compound, symmetry, case, theory, average DOS within approximately ±0.4 eV of the Fermi level [states/eV per atom]
Ba3O9Ta2Ti, P-3m1, "neutral Ti-on-Ta antisite defect, cell size N_atoms = 45", HSE06, 0.214
ordered Mg0.5Zn0.5Pd, P4/mmm, -, r²SCAN, 0.270